DFT results

Compound, Space group, System, Functional, ¹⁷O isotropic hyperfine coupling constant [MHz], ¹⁷O dipolar hyperfine coupling T (A∥ = a_iso + 2T) [MHz], Nuclear quadrupole coupling constant of ¹⁷O [MHz], Electric field gradient asymmetry parameter, Atomic spin population (Voronoi partitioning) [electrons], s-projected spin magnetization within the atom's PAW sphere [electrons]
monoclinic HfO2, P21/c, "Sc on Hf's site next to Sn on Hf's site, charge 0, spin 1/2, about C1 symmetry, nucleus: O with 3 Hf at 2.03 to 2.16 Å, 2.78 Å from the atom with the most spin", DFT-HSE06, -7.83, -8.43, -1.18, 0.55, 0.047, 0.001